The etch step (*O)2SiF2 + CF3(g) → (*O)SiF2(CF3) + *O• (CF3• breaking the Si-O back bond, from the Si side; once the site has reacted with 1 HF) on amorphous SiO2 surface with an F coverage of 4.1 nm⁻² (Si site with initial d(Si–F) = 1.56, 1.57 Å and d(Si–O) = 1.60, 1.60 Å, 1.45 nm² supercell) was studied in transition-state theory on r2SCAN+rVV10 (remark: this method missed its lab check on barriers; one patch of a glass that a learned potential made; one site of one small amorphous model; semilocal DFT tends to lower or remove radicals' barriers; the surface is metastable, as it has a lower form), where its log10 of the rate of crossing the barrier in s⁻¹ (from the gas at 1 Torr, per free site, 25 °C) equals -37.7, its log10 of the rate of crossing the barrier in s⁻¹ (from the gas at 1 Torr, per free site, 250 °C) equals -20.7, its log10 of the rate of crossing the barrier in s⁻¹ (from the gas at 1 Torr, per free site, 600 °C) equals -11.4, its log10 of the rate constant of crossing the barrier in s⁻¹ (from the adsorbed state, 25 °C) equals -31.3, its log10 of the rate constant of crossing the barrier in s⁻¹ (from the adsorbed state, 250 °C) equals -12.8 and its log10 of the rate constant of crossing the barrier in s⁻¹ (from the adsorbed state, 600 °C) equals -3.0.